Within DFT-r2SCAN, Sc3Zn2Al2 (space group C2/m) is found to have an avg. Im ε_inter for λ from 800 to 2500 nm of 36.

Ga1 Ni2 Sc3 (space group P4/mmm, No. 123) was studied in DFT-r2SCAN, where its mean Sc Bader volume equals 11.2 Å^3, its mean Ni Bader volume equals 21.0 Å^3 and its mean Ga Bader volume equals 24.2 Å^3.